Calculated properties

Q: What does LDA on r2SCAN+rVV10 geometries give for an unsupported (011) nanosheet comprising 8 cationic layers of orthorhombic Pca21-ZrO2 (bulk polarization along c, 1×2 supercell, F⁻ bound to the positive termination and F in place of O on the negative one, 1 of each per 76 Å² cell) (remark: not checked against measurements; it may have no barrier to the lower form; only metastable)?
A: The difference in vacuum energy level, positively poled face minus negatively poled face is -0.09 eV.